Calculated properties

DFT-PBEsol run on NiAl (CsCl-type) Σ9[1-10](221) STGB with W on Al sites, 1.35 solute atoms per nm² (remark: not checked against measurements; a lower structure may exist) finished: minimum E_seg with respect to an equivalent bulk NiAl site (negative if bound) = -0.70 eV